Calculated properties

gaseous RhCl2(OH)⁻ (doublet, anion of: dichloro(hydroxo)rhodium) was studied in ωB97X-D3(BJ), where its shortest distance from the central rhodium atom to a ligand chlorine atom equals 2.280 Å, its largest Rh–Cl separation between centre and ligand equals 2.318 Å, its Rh–O distance equals 1.894 Å, its chlorine–rhodium–chlorine angle equals 103 degrees, its smallest Cl–Rh–O bond angle equals 90 degrees and its widest Cl–Rh–O angle equals 168 degrees.
Within ωB97X-D3(BJ), gaseous RhCl4 (name: rhodium tetrachloride) is found to have a shortest distance from the central rhodium atom to a ligand chlorine atom of 2.159 Å, a largest Rh–Cl separation between centre and ligand of 2.198 Å, a minimum bond angle θ(Cl–Rh–Cl) of 100 degrees and a largest ∠Cl–Rh–Cl of 144 degrees.